{"compound": "Cl-covered Si(100)-p(2×1) with all dimers doubly occupied (one Cl per dimer Si)", "system": "F atom (in F2S, which has no bond to the surface; bonded to S; one of 2 alike) of reacted SF4 (split into F2S (with no bond to the surface) and 2 × F (on Si)), θ = 0.85 nm⁻²", "method": "r²SCAN on r²SCAN+rVV10 geometries", "remark": "other products may be lower", "ground-state q_Bader(F) [e]": -0.66}
{"compound": "clean MgO(100)", "system": "F atom (bonded to C, and to Mg of the surface; F-C 1.44 Å, F-surface Mg 2.22 Å; one of 2 alike) of intact adsorbed hexafluorobutadiene, θ = 0.71 nm⁻²", "method": "r²SCAN on r²SCAN+rVV10 geometries", "remark": "at best metastable, as a reacted form is lower", "ground-state q_Bader(F) [e]": -0.67, "Bader charge of F with the core hole (hole charge included) [e]": 0.04, "ΔN_Bader of the adsorbate (core-hole state minus ground state, overestimates charge transfer)": 0.20, "initial-state ΔBE(F 1s) range across like atoms (max − min) [eV]": 0.60}
{"compound": "H-covered Ge(100)-p(2×1) with all dimers doubly occupied (one H per dimer Ge)", "system": "F atom (bonded to Ge of the surface; 0.1 Å above the adsorbate-free surface's top heavy atom) of reacted ClF3 (split into ClF (on H) and 2 × F (on Ge)), θ = 0.78 nm⁻²", "method": "r²SCAN on r²SCAN+rVV10 geometries", "remark": "other products may be lower", "ground-state q_Bader(F) [e]": -0.76, "Bader charge of F with the core hole (hole charge included) [e]": -0.04, "ΔN_Bader of the adsorbate (core-hole state minus ground state, overestimates charge transfer)": 0.15}
{"compound": "one additional F atom incorporated in an amorphous Ir45Ta55 matrix", "system": "single supercell, lowest-energy position, d(Ta) = 2.08, 2.13, 2.17 Å", "method": "DFT (r2SCAN)", "remark": "a most stable site has a host atom moved to another place, and a lower one may have been missed; a learned potential made the glass", "F Bader charge [e]": -0.80, "approximate partial volume of F [Å3]": 0.0, "max. host atom displacement (Ir moves most) [Å]": 2.67}
{"compound": "clean β-Si3N4(0001) surface", "system": "F atom (bonded to C; one of 2 alike) of intact adsorbed CHF3, θ = 0.67 nm⁻²", "method": "r²SCAN on r²SCAN+rVV10 geometries", "remark": "the surface is metastable, as it has a lower form; at best metastable, as a reacted form is lower", "ground-state q_Bader(F) [e]": -0.66}
{"compound": "pristine rutile TiO2(110)", "system": "F atom (in F4Mo; bonded to Mo; F-Mo 1.85 Å; one of 2 alike) of reacted MoF6 (split into F4MoO (with O from the slab, on O and Ti) and 2 × F (on Ti)), θ = 0.87 nm⁻²", "method": "r²SCAN on r²SCAN+rVV10 geometries", "remark": "other products may be lower", "ground-state q_Bader(F) [e]": -0.57, "Bader charge of F with the core hole (hole charge included) [e]": 0.06, "ΔN_Bader of the adsorbate (core-hole state minus ground state, overestimates charge transfer)": 0.41, "initial-state ΔBE(F 1s) range across like atoms (max − min) [eV]": 0.88}
{"compound": "sapphire (aluminum oxide)", "system": "F–Y complex (F_O–Y_Al), charge +1, atom: F with 3 Al at 1.93 to 2.20 Å and 1 Y at 2.39 Å, part of the defect", "method": "DFT (r2SCAN)", "F Bader charge q (ground state) [e]": -0.92}
{"compound": "bare hexagonal La2O3(0001)", "system": "F atom (bonded to 3 La of the surface; F-surface La 2.38 to 2.55 Å) of reacted NF3 (split into NO (with O from the slab, on La and O) and 3 × F (on La)), coverage 0.83 per nm²", "method": "r²SCAN on r²SCAN+rVV10 geometries", "remark": "other products may be lower", "ground-state q_Bader(F) [e]": -0.82}